Calculations on a substitutional Hf impurity at the Y site complexed with a substitutional Zr impurity at the Y site in cubic yttria (charge +1, spin 1/2, on the Y site with 6 O at a mean 2.28 Å and the Y site with 6 O at a mean 2.28 Å, about C1 symmetry, nucleus: Y with 6 O at 2.24 to 2.36 Å, 3.83 Å from the atom with the most spin) with HSE06 (remark: hardly checked against measurements for such a metal; the isotropic part lacks core polarization) yield a ⁸⁹Y isotropic hyperfine coupling constant of -5.43 MHz and an anisotropic ⁸⁹Y hyperfine parameter b (A∥ = a + 2b) of -1.73 MHz.